Within rev-vdW-DF2, Sc-terminated ScSi(010) with one Sc atom in the surface plane replaced by In (unit-cell axes c < a < b, In not retained on the lattice site) (remark: run without spin, though it may be magnetic) is found to have a Δz of In from the topmost clean-surface atoms (positive outward) of 0.82 angstrom, an off-centre displacement of the indium atom of 0.82 angstrom, a r(In–nearest Si) of 3.00 angstrom, a q_Bader(In) of 0.24 e and a largest shift in a host atom's position of 0.06 angstrom.